Calculated properties

α-cristobalite SiO<sub>2</sub>(101) surface with 4.9 single silanol groups per nm², band of the bend of OH bonded to B (mixed with the Si-O stretch of O bonded to B and Si; B-O stretch of O bonded to B and Si; the highest in wavenumber of 3 such; one mode per cell) at the reacting site before the step B-O-H* + Hf(NMe2)4 → B-O-Hf(NMe2)3* + HNMe2 (earlier: BCl3 binds at O-H and loses Cl as HCl, then H2O replaces the grafted group's Cl with OH, releasing HCl (twice)), cell covering 1.6 square nanometres by rev-vdW-DF2 (remark: such values missed their lab check in r2SCAN+rVV10) -> harmonic frequency 1070 cm^-1